formula  system  method  remark  result
hydroxylated α-Al2O3(1-102), with 4.1 terminal OH and 4.1 bridging OH per nm²  Cl atom (bonded to Hf, and to Al of the surface; accepting an H bond from O; one of 2 alike) of intact adsorbed HfCl4, coverage 0.82 per nm²  r²SCAN+rVV10  a bond of the surface opens  length of the Cl–Hf bond 2.61 angstrom; Cl(adsorbate)-Al(surface) bond distance 2.29 angstrom; H···A hydrogen-bond length (accepted from O) 2.41 angstrom; Δz above the uppermost heavy atom of the adsorbate-free surface 0.5 angstrom
HfO2 (amorphous, 6.7 surface OH per nm²)  Cl atom (in Cl2Hf; bonded to Hf; accepting an H bond from O) of the adsorbed product of the step O-H* + O-HfCl3* → (O)2HfCl2* + HCl (earlier: HfCl4 binds at O-H and loses Cl as HCl), coverage 0.84 per nm²  r²SCAN+rVV10  one small patch, and a learned potential made the glass; the product may have lower forms  length of the Cl–Hf bond 2.42 angstrom; H···A hydrogen-bond length (accepted from O) 2.57 angstrom; Δz above the uppermost heavy atom of the adsorbate-free surface 0.8 angstrom